Computed values

BiSF in Pnma, two-dimensional (2D) nanosheet, 3-layer stack by r²SCAN+D3(BJ) -> ionization potential (IP) 6.26 eV